{"formula": "4H-silicon carbide", "sg": "No. 186", "case": "phosphorus–oxygen defect pair (P_C–Oᵢ), 4H polytype, charge -1, on the C site with 4 Si at 1.89 Å", "xc": "DFT (r2SCAN)", "remark": "such values missed their lab check", "initial-state C 1s core-level binding-energy shift relative to the perfect crystal, averaged over 2 atoms 1.9 Å from the defect center [eV]": -1.11, "initial-state C 1s core-level binding energy shift relative to the pristine crystal for an atom 2.0 Å from the defect center [eV]": -0.62, "initial-state C 1s ΔBE referenced to the defect-free host (1 atom, distance to defect center 3.7 Å, algebraic minimum over 2 nonequivalent sites at that distance) [eV]": -1.28, "carbon 1s initial-state chemical shift in binding energy, referenced to the perfect lattice and averaged over the 2 atoms in the higher-valued of 2 distinct sets lying 3.7 Å from the centre of the defect [eV]": -0.77, "initial-state C 1s core-level binding energy shift relative to the pristine crystal for an atom 4.7 Å from the defect center [eV]": -0.65}
{"formula": "all-amorphous HfO₂-on-InGaZnO₄ stack", "case": "O vacancy (charge 0; 5.2 Å into the amorphous InGaZnO4 from the interface; nearest its centre are In at 1.6 Å, Ga at 1.7 Å and In at 2.6 Å) in a stack", "xc": "PBEsol on HSE06 geometries", "remark": "atoms' shifts narrowly missed their lab check; one small model of the interface", "initial-state In 3d BE with the defect minus that without it, for one atom 1.6 Å from the defect center [eV]": 0.26, "initial-state Ga 2p BE with the defect minus that without it, for one atom 1.7 Å from the defect center [eV]": 0.27, "initial-state In 3d BE with the defect minus that without it, for one atom 2.6 Å from the defect center [eV]": 0.31, "mean defect-induced chemical shift of the oxygen 1s binding energy (initial state, 2 atoms at 2.6 Å from the defect centre) [eV]": 0.07, "initial-state Zn 2p BE with the defect minus that without it, for one atom 2.6 Å from the defect center [eV]": 0.36, "initial-state O 1s BE with the defect minus that without it, for one atom 2.7 Å from the defect center [eV]": 0.44}
{"formula": "amorphous HfO₂ with 6.7 OH per 100 Å² of surface", "case": "tetrakis(dimethylamido)hafnium adsorbed on a full inhibitor layer of butylamine (bound by BuNH2 + OH* → C4H10N* + H2O; 4.2 per nm²), 1.19 nm² cell", "xc": "rev-vdW-DF2//r²SCAN+rVV10", "remark": "not checked against measurements; one patch of a glass that a learned potential made", "non-dissociative adsorption energy (negative if bound) [eV]": -0.64}
{"formula": "the reaction RuO(Cp)* → Ru(Cp)* + O* on Ru(10-11)", "xc": "optB88-vdW//rev-vdW-DF2", "remark": "the same calculation in rev-vdW-DF2 missed its lab check", "transition-state energy relative to the adsorbed reactant [eV]": 0.15}
{"formula": "polar Pca2₁ phase of ZrO₂ with 18.8 cat.% Er and compensating vacancies on 4.69% of O sites", "case": "stress-free, one quasi-random Zr26Er6O61 cell", "xc": "r²SCAN+rVV10", "remark": "the polar phase is strongly distorted; a more distorted form of the stress-free polar phase is lower", "Z*(Er), mean [e]": 3.90, "Z*(Zr), mean [e]": 5.29, "Z*(O), mean [e]": -2.64}
{"formula": "HZO (HfZrO₄)", "sg": "No. 65", "case": "zirconium-site tantalum (TaZr)", "xc": "DD-RSH-CAM", "remark": "this charge state isn't settled", "nearest-neighbour Ta–O distance, charge state -2 [Å]": 1.99, "off-center distance of the Ta dopant, charge state -2 [Å]": 0.23, "nearest-neighbour Ta–O distance, charge state -3 [Å]": 1.99, "off-center distance of the Ta dopant, charge state -3 [Å]": 0.27}
{"formula": "borophosphosilicate glass with three B and two P to 14 Si (modelled as Si28B6P4O75)", "case": "reaction P=O + NH3 → P(NH2)-OH of one molecule with one P=O bond, at one 1.46 Å bond picked for a low product, with the attacked P bonded to 4 O, and the double bond's O to 1 P, in the product", "xc": "r²SCAN+rVV10", "remark": "the glass is a bond-switching model; other bonds change too", "distance from the attacked P to the double bond's O [Å]": 3.10, "distance between the attacked P and the N of the molecule [Å]": 1.61, "r(N_mol···H_transferred) [Å]": 2.93, "distance from the double bond's O to the transferred H [Å]": 0.97}
{"formula": "amorphous InGaZnO_x (In/Ga/Zn molar ratio 4/2/3)", "case": "Ga atom (bonded to 4 O; 3.48 Å from the defect) at an O vacancy holding two H (charge 0; as two H on metals; the missing O was bonded to 3 In; nearest metals In at 2.0 Å, In at 2.2 Å, In at 2.3 Å, Ga at 3.0 Å and Zn at 3.1 Å)", "xc": "LAK on r²SCAN geometries", "remark": "such values missed their lab check; a learned potential made the glass", "⁷¹Ga QCC (C_Q) [MHz]": 19.8}